Computed values

InGaZnO4 (amorphous, low density, 5.24 g/cm³), O atom (bonded to 2 In and 1 Ga; 3.32 Å from the defect) at an O vacancy holding two H (charge +2; as one H on metal and a hydroxyl; the missing O was bonded to 2 In and 2 Zn; nearest metals Zn at 1.9 Å, Zn at 2.0 Å, In at 2.3 Å, In at 2.7 Å and Ga at 3.5 Å) | DFT-r2SCAN (remark: not checked against measurements; a learned potential made the glass; without the cell's charged background, about 0.2 eV higher per unit of positive charge; with the core hole its sign may differ) | initial-state O 1s binding-energy shift (relative to its element's mean in the defect-free film): -0.15 eV | initial-state O 1s binding-energy shift (relative to the same atom without the defect): -0.18 eV